bare Mo(110), reaction [C4H7O]* + Ru(EtCp)2 → EtCp* + [C4H7O]Ru(EtCp)* (Ru(EtCp)2 = bis(ethylcyclopentadienyl)ruthenium) at a full inhibitor layer of butanal (bound by butanal → C4H7O* + ½ H2; 5.9 per nm²), less one molecule per cell,, 1.54 nm² cell, gas at 10 Pa by transition-state theory on r²SCAN+rVV10 (remark: not checked against measurements; from a constrained structure, not a true saddle; with estimated vibrations) -> lg(A/s⁻¹) for the forward reaction of the adsorbed reactant, T = 250 °C 12.9, log10 of the rate constant from the adsorbed state in s⁻¹ at 250 °C -44.6
the gas-phase reaction Si(NMe2)3(NiPr2) → SiH(NMe2)3 + iPrN=CMe2 by transition-state theory on ωB97M(2)//PBE0-D3(BJ) (remark: not checked against measurements) -> log10 k_uni (s⁻¹) in the high-pressure limit at 200 °C -21.8, log10 k_uni (s⁻¹) in the high-pressure limit at 300 °C -15.7, log10 k_uni (s⁻¹) in the high-pressure limit at 400 °C -11.5
amorphous In-Ga-Zn-O (In:Ga:Zn = 1:1:4), O atom (neighbours Zn at 1.87 Å (which has 4 O), Zn at 2.07 Å (4 O), In at 2.10 Å (5 O), Zn at 2.44 Å (5 O); 3.99 Å from the defect) at an O vacancy (charge 0; the missing O was bonded to 1 Ga and 2 Zn; nearest metals Ga at 1.5 Å, Zn at 1.7 Å, Zn at 1.7 Å, Zn at 3.4 Å and Zn at 3.4 Å) by LAK ΔSCF on r²SCAN geometries (remark: not checked against measurements; a learned potential made the glass) -> E_B(O 1s) − ⟨E_B(O 1s, defect-free film)⟩ -0.62 eV
Ir(111) slab, initially bare, with Cl surface coverage of 7.9 atoms per square nanometre, removal of one surface atom as IrCl3(g), cell area 0.76 nm² by RPBE//r²SCAN+rVV10 (remark: not checked against measurements; an upper bound) -> removal energy at the easiest site found, with any ligands taken from the surface 3.74 eV
reaction acac* → CH3C(CH)O* + CH3CO* on Cu(111), acac: acetylacetonate by rev-vdW-DF2 (remark: this method missed its lab check) -> forward activation barrier from the adsorbed reactant 1.28 eV
transition state of the gas-phase oxidative addition Ru(C2H5)Cp(CO) + SiH2Cl2 → Ru(SiH2Cl)(C2H5)CpCl(CO), singlet-state reaction by ωB97X-D3(BJ) -> modulus of the imaginary frequency ω‡ 77 cm-1, Hirshfeld charge of the first reactant fragment 0.10 e
a-SiO2 slab with 4.1 surface OH per nm², bis(cyclopentadienyl)dimethylhafnium adsorbed on a full inhibitor layer of (dimethylamino)trimethylsilane (bound by SiMe3(NMe2) + H* → SiC3H9* + C2H7N; 2.8 per nm²), less one molecule per cell,, 10 Pa gas pressure, 1.45 nm² cell by transition-state theory on optB88-vdW//r²SCAN+rVV10 (remark: not checked against measurements; one patch of a glass that a learned potential made; the slab has a lower form; with estimated vibrations) -> lg θ_eq for molecular adsorption at 250 °C, with no reactions considered -4.8
amorphous InGaO_x (In/Ga = 1/1), In atom (bonded to 6 O at 2.06 to 2.39 Å), pristine, quenched model 2 by LAK on r²SCAN geometries (remark: such values missed their lab check, which had only other elements; a learned potential made the glass) -> C_Q (e²qQ/h) of ¹¹⁵In -232 MHz
bare Ru(0001) surface, one impact of a neutral 25 eV Ar atom, incident along the normal, aimed at a point 0.1 Å from the middle of the widest gap between the top atoms, on a line that passes 1.46 Å from Ru at the top and 1.58 Å from Ru at the top, slab at 0 K, at the moment of the greatest force on the projectile by r²SCAN+rVV10 on r²SCAN geometries (remark: not checked against measurements; one trajectory, not a mean) -> P.E. w.r.t. the resting slab and a non-interacting projectile 14.58 eV
hcp Ru(0001) / Al3-terminated C15 Al2La(111) junction, bottom-up sequence, lattice matching 13:3 (surface cells), largest strain 1.1%, in-plane rotation of close-packed rows 16° per successive crystal by r²SCAN (remark: an idealized interface) -> d_int between the lower Ru and the upper Al2La 2.06 Å, shortest Ru-Al distance between the lower Ru and the upper Al2La 2.37 Å, shortest Ru-La distance between the lower Ru and the upper Al2La 3.69 Å
clean silicon (001) 2×1 surface with SB steps of the rebonded type, reaction AsH2C(CH3)3(g) → AsHC(CH3)3* + H* (dissociative adsorption) at the two atoms of the upper terrace's last dimer (bare Si and bare Si), surface supercell of 4.73 nm² by r²SCAN+rVV10 (remark: a bare dimer is flat rather than buckled in some state; other bonds change too; the steps were kept buckled, though a level form with spins is lower in some methods) -> ZPE correction to the activation barrier, relative to the adsorbed state -0.07 eV, zero-point correction to E_ads before reaction 0.02 eV
Ge-O bond breaking by F⁻(aq) in GeO2 modeled as a Ge(OH)F2-OGe(OH)3 cluster, with 3 extra explicit water molecules and 1 M etchant, via an associative route other than the lowest route identified by ωB97M-V/SMD//B3LYP-D4 (remark: this method missed its lab check) -> Gibbs free energy of activation ΔG‡ at 25 °C for the greatest climb from the reactants or any previously reached minimum 36.8 kJ/mol
pristine m-HfO2(-111), ordered monolayer of the amine C4H11N (R-NH2 → RNH2*, R = butyl), areal density 2.29 nm⁻², 1-molecule supercell by r²SCAN+rVV10 on rev-vdW-DF2 geometries (remark: not checked against measurements) -> reaction energy per molecule relative to the uncoated surface and gas-phase molecules (negative = favorable) -1.85 eV
the gas-phase reaction MoOF4 + SiH(NH2)3 → MoH(O)F3 + SiF(NH2)3, second reactant: a molecular model of a hydride on nitride; surface modeled: silicon nitride by ωB97X-D3(BJ) (remark: another of the model's groups binds in the highest saddle, which may lie too low) -> entropy change from separated reactants to the transition state on the singlet potential energy surface at 298 K and 1 bar -203.1 J/(mol K), change in zero-point energy on going from the free reactants to the singlet transition state 14.3 kJ/mol
interstitial H2O (molecular or as 2 OH) in a-In-Ga-Zn-O with In:Ga:Zn = 5:1:6, at a site beside a void where it rests at charge 0 as two hydroxyls, with O bonded to Zn at 2.06 Å, In at 2.23 Å, In at 2.42 Å, and O bonded to Zn at 1.93 Å, Zn at 1.98 Å, Zn at 2.13 Å, Fermi level at the conduction band minimum, against water vapour by HISS (remark: a learned potential made the glass; not checked against measurements, and a related check on crystals missed; without dispersion; one site in one model) -> defect formation energy E^f[X^q] for q = 0 -1.70 eV
Mg dissolved interstitially in low-k organosilicate glass (SiCOH) with two CH3 groups for every three Si, q = +2, cell-to-cell mean by PBEsol on r²SCAN geometries (remark: not checked against measurements; the glass is a bond-switching model; a saddle is unconfirmed) -> migration barrier over 10 Å from the lowest-energy site 1.98 eV
gas-phase reaction CH3CH(CH3)NH2 → CH3CHCH2 + NH3 by r²SCAN-D4//PBE0-D3(BJ) (remark: not checked against measurements) -> reaction enthalpy Δ_rH at T = 298 K 64.7 kJ/mol
[CaCl(OH)(H2O)5](aq), distorted pentagonal bipyramidal, singlet by ωB97M-V/SMD//B3LYP-D4 with no outer waters -> Ca IAO atomic charge 1.75 e, Knizia IAO charge on the ligated Cl atom -0.92 e, mean net charge per inner-sphere water molecule in the intrinsic atomic orbital basis -0.02 e, intrinsic atomic orbital (IAO) charge of the hydroxo ligand -0.73 e, most positive IAO partial charge among the hydrogen atoms 0.428 e
H2O adsorbed on β-Si3N4(0001) with 6.0 NH2 and 6.0 NH per nm², coverage 0.67 per nm², intact by rev-vdW-DF2//r²SCAN+rVV10 (remark: not checked against measurements) -> adsorption energy E_ads (negative = exothermic) -0.47 eV
glassy Al2SiO5, reaction Si-O + NH3 → Si-NH2 + H-O of one molecule with one Si-O bond, at one 1.57 Å bond picked for a low transition state, with the attacked Si bonded to 4 O, and the leaving O to 1 Si and 1 Al at an angle of 147° to the bond, at the transition state by r²SCAN+rVV10 (remark: a learned potential made the glass; other bonds change too; the attacked bond doesn't fully break) -> imag. freq. (rest of host fixed) 213 cm-1, r(Si_attacked–O_leaving) 1.68 Å, interatomic distance from the attacked Si center to the N of the reacting molecule 2.33 Å, distance between the attacking molecule's nitrogen and the transferring hydrogen 1.76 Å, leaving O–transferred H separation 1.01 Å
InGaZnO4 (space group P2/m), aluminum dopant on a zinc site complexed with an oxygen self-interstitial (Al_{Zn}–O_{i}), cation-ordered supercell, global-minimum configuration found per charge state by DD-r²SCAN (remark: not checked against measurements) -> minimum principal component of the elastic dipole tensor, charge state -1, Fermi level at the valence band maximum (positive for expansion) -2.1 eV, intermediate principal component of the defect elastic dipole in charge state -1, Fermi energy at the valence-band maximum, positive for a defect that expands the host 11.8 eV, largest principal elastic dipole component, q = -1, Fermi level referenced to and set at the VBM (positive sign for lattice dilation) 13.2 eV
NiAl (space group Pm-3m), unsupported (110) film with a thickness of 0.2 nm, made, number of atomic layers N = 1 by PBEsol on rescaled r²SCAN geometries (remark: not checked against measurements) -> E − E_bulk per atom at 0 K 1.362 eV/atom, surface excess energy based on nominal area at 0 K 1.88 J/m^2
GeH2⁻ + NH2 channel of dissociative attachment to GeH2(NH2) in the gas phase by PBE0-D3(BJ)//ωB97X-D3(BJ) (remark: not checked against measurements) -> 0 K thermochemical limit for the reaction 1.44 eV
initially bare (10-10) surface of GaN after replacing 2.0 N per nm² with 3 Cl each, reaction N(surface) + 3/2 Cl2(g) → 3 Cl(surface) + 1/2 N2(g), cell area 0.99 nm² by rev-vdW-DF2//r²SCAN+rVV10 (remark: not checked against measurements) -> mean energy change of the reaction on going from zero to this coverage -5.65 eV